DFT results

| crystal | symmetry | functional | result |
|---|---|---|---|
| orthorhombic Al4 Au1 Pt1 Sr2 | Amm2 | r²SCAN | Pt–Al nearest-neighbor distance 2.54 Å; Au–Al nearest-neighbor distance 2.60 Å; Sr–Pt nearest-neighbor distance 3.12 Å; Sr–Au nearest-neighbor distance 3.17 Å |
| Nb2FeRh5 | Pbam | r²SCAN | Fe–Rh nearest-neighbor distance 2.67 Å; Nb–Rh nearest-neighbor distance 2.69 Å |
| orthorhombic Pd1 Zn3 Zr2 | Fmmm | r²SCAN | minimum Zn–Zn interatomic distance 2.55 Å; Pd–Zn nearest-neighbor distance 2.61 Å; minimum Zr–Zr interatomic distance 2.83 Å |
| monoclinic K2 Pa2 Pu1 Te6 | C2/m | r2SCAN+rVV10 | Pa–Te nearest-neighbor distance 3.11 Å; Pu–Te nearest-neighbor distance 3.18 Å; K–Te nearest-neighbor distance 3.49 Å |
| cubic DyH<sub>2</sub> (dysprosium dihydride) | Fm-3m | r²SCAN | Dy–H nearest-neighbor distance 2.24 Å |
| Na3AmCl6 | R3 | r2SCAN+rVV10 | Am–Cl nearest-neighbor distance 2.71 Å; Na–Cl nearest-neighbor distance 2.73 Å |
| tetragonal Pd1 Sc1 Sn2 | P4/mmm | r²SCAN | Pd–Sn nearest-neighbor distance 3.02 Å; Sc–Sn nearest-neighbor distance 3.02 Å |
| Ca2Cu3AgP4 | P-4m2 | r²SCAN | Cu–P nearest-neighbor distance 2.28 Å; Ag–P nearest-neighbor distance 2.52 Å; Ca–P nearest-neighbor distance 3.07 Å |
| Sr2Pd3PtGa4 | P-4m2 | r²SCAN | Pd–Ga nearest-neighbor distance 2.53 Å; Pt–Ga nearest-neighbor distance 2.53 Å; Sr–Pd nearest-neighbor distance 3.32 Å |
| rhombohedral B1 In1 Pt3 | R-3m | r²SCAN | Pt–B nearest-neighbor distance 2.16 Å; Pt–In nearest-neighbor distance 2.84 Å |
| YNi4Ga | P-6m2 | r²SCAN | minimum Ni–Ni interatomic distance 2.39 Å; Ni–Ga nearest-neighbor distance 2.42 Å; Y–Ni nearest-neighbor distance 2.89 Å |
| quadruple perovskite TmCu3Fe4O12 | Im-3, no. 204 | r2SCAN+U | Cu–O nearest-neighbor distance 1.87 Å; Fe–O nearest-neighbor distance 1.99 Å; Tm–O nearest-neighbor distance 2.56 Å |
| rhombohedral La2 O6 Rh1 Zn1 | R-3 | r²SCAN | Rh–O nearest-neighbor distance 2.00 Å; Zn–O nearest-neighbor distance 2.06 Å; La–O nearest-neighbor distance 2.39 Å |
| trigonal ordered W<sub>0.25</sub>Mo<sub>0.75</sub>Fe<sub>2</sub> | P3m1 | r²SCAN | minimum Fe–Fe interatomic distance 2.36 Å; Mo–Fe nearest-neighbor distance 2.78 Å; W–Fe nearest-neighbor distance 2.78 Å |
| SmPtSn | P-62m | r²SCAN | Pt–Sn nearest-neighbor distance 2.81 Å; Sm–Pt nearest-neighbor distance 3.06 Å |
| rhombohedral Rh4 Sc3 Zn1 | R-3m | r²SCAN | Sc–Rh nearest-neighbor distance 2.62 Å; Rh–Zn nearest-neighbor distance 2.71 Å |
| monoclinic C<sub>10</sub>H<sub>12</sub>N<sub>2</sub>O<sub>6</sub>SZn | C2/c | r2SCAN+rVV10 | H–O nearest-neighbor distance 0.99 Å; H–C nearest-neighbor distance 1.08 Å; N–C nearest-neighbor distance 1.33 Å; O–S nearest-neighbor distance 1.48 Å; Zn–O nearest-neighbor distance 2.06 Å |
| cubic Al1 Ta3 | Pm-3n | r²SCAN | minimum Ta–Ta interatomic distance 2.59 Å; Ta–Al nearest-neighbor distance 2.90 Å |
| hexagonal Ge1 Pd6 Sn2 | P-62m | r²SCAN | Pd–Ge nearest-neighbor distance 2.49 Å; Pd–Sn nearest-neighbor distance 2.65 Å |
| orthorhombic Cu3 Ni13 | Amm2 | r²SCAN | minimum Ni–Ni interatomic distance 2.45 Å; minimum Cu–Cu interatomic distance 2.46 Å; Ni–Cu nearest-neighbor distance 2.46 Å |
| tetragonal Co1 Pt2 Rh1 | P4/mmm | r²SCAN | Co–Rh nearest-neighbor distance 2.70 Å; minimum Pt–Pt interatomic distance 2.70 Å |
| ScNi2B2 | I4/mmm | r²SCAN | minimum B–B interatomic distance 1.81 Å; Ni–B nearest-neighbor distance 2.12 Å; Sc–B nearest-neighbor distance 2.59 Å |
| tetragonal As2 Bi1 Ho1 O8 | I-4m2 | r²SCAN | As–O nearest-neighbor distance 1.69 Å; Ho–O nearest-neighbor distance 2.32 Å; Bi–O nearest-neighbor distance 2.36 Å |
| tetragonal Ir1 O4 Pt1 | I4<sub>1</sub>md | r²SCAN | Ir–O nearest-neighbor distance 1.95 Å; Pt–O nearest-neighbor distance 1.98 Å |